Calculated properties

Q: What does DFT-PBEsol give for Si_{Ta} in θ-TaN in No. 187 (remark: a doubtful electronic state; not checked against measurements)?
A: The lowest principal value of the force dipole tensor (positive when it dilates the crystal) is -6.4 eV, the middle principal value of the elastic dipole tensor P_ij (positive = expands the crystal) is -6.4 eV and the elastic dipole tensor, max. principal value (> 0 for expansion) is 3.7 eV.